Computed values

With optB88-vdW, we obtain for ordered Hf0.5Ti0.5Se1.25S0.75 [P1] (remark: doubtful: it includes the strain energy of another functional's geometry) a mixing energy relative to HfTiS4 and HfTiSe4 in the C2/c structure of 3.583 meV atom⁻¹.